## rhombohedral MgAl2Se4 (0001)/TiO2 (110) [P42/mnm] heterointerface
r2SCAN+rVV10 with HSE06 band edges results
ΔEv (film relative to the substrate): 2.34 eV
ΔEc (film relative to the substrate): 0.925 eV

## R-3m RbDyS2(10-14) on P63/mmc MoSe2(0001)
r2SCAN+rVV10 with HSE06 band edges results
remark: 4f levels left out
ΔEv (film relative to the substrate): 0.0103 eV
ΔEc (film relative to the substrate): 1.75 eV

## Pnma BaCu2Se2(100) on P-4m2 Si3Ge(210) [diamond structure (310)]
r2SCAN+rVV10 with HSE06 band edges results
ΔEv (film relative to the substrate): -0.301 eV
ΔEc (film relative to the substrate): 0.564 eV

## orthorhombic ZrO2 (100)/orthorhombic Si2N2O (110) heterointerface
r2SCAN+rVV10 with HSE06 band edges results
ΔEv (film relative to the substrate): -1.34 eV
ΔEc (film relative to the substrate): -2.49 eV